Calculated properties

compound  space group  system  functional  remark  surface energy γ [J m-2]
Ti2RuNi2Al5(110) slab  P4/mmm  thickness t = 6.2 Å  DFT (r2SCAN)  -  1.92
Mg8In3(100) slab  C2/m  thickness t = 4.8 Å  PET-OMat-S (machine-learned potential)  -  0.65
Co2AuSn4  R-3m  (10-11) surface, 10.7 Å film  MACE-MPA-0 (machine-learned potential)  -  0.85
ScAg2Zn(110) slab  P4mm  thickness t = 4.7 Å  PET-OMAD-S (machine-learned potential)  -  1.07
WRh3  Pmmn  (001) surface, 4.7 Å film  DFT (PBEsol)  -  2.74
Ag4CuIn(11-20) slab  P3m1  thickness t = 5.9 Å  hybrid DFT (HSE06)  doubtful: it includes the strain energy of another functional's geometry  0.75
PtCu4(001) slab  I4/m  thickness t = 7.4 Å  r2SCAN+SOC  -  1.80
Mn3Rh2Pt(10-10) slab  P-3m1  thickness t = 7.4 Å  DFT (r2SCAN)  -  2.18